DFT results

[HSE06] indium gallium zinc oxide (InGaZnO4) (P2/m), vacancy-Li pair (Vac_In–Li_Zn), ordered cation arrangement, at the In site with 6 O nearest neighbours, mean distance 2.19 Å, net magnetization 1 μB in charge state -1 and 2 μB in charge state -2, metastable structure in charge state -1 (remark: may be a broken-symmetry spin state; one charge is never the lowest (negative U)): transition level ε(-/2-) measured from the VBM = 0.88 eV, transition level ε(-/2-) measured down from the CBM = 2.14 eV
[r2SCAN+rVV10//rev-vdW-DF2] NiSi (Pnma), (111) surface, outer planes as cut: Ni/Si/Ni/Ni at depths of 0.0/0.2/1.0/1.2 Å, axes: 5.2 × 3.4 × 5.6 Å (remark: not checked against measurements; the surface reconstructs far from this termination): specific surface energy (at mid-range chemical potentials) = 2.79 J/m^2